## Mg-Ta-Cu compound MgTaCu4 (space group F-43m, No. 216), +1.5% equibiaxial strain in (001)
sX-LDA results
theoretical band gap: 0.00 eV

## Fe-Co-Zn-Sn compound FeCo4Zn2Sn (space group P4/mmm, No. 123)
PBEsol results
net magnetic moment μ: 0.62 μ_B/atom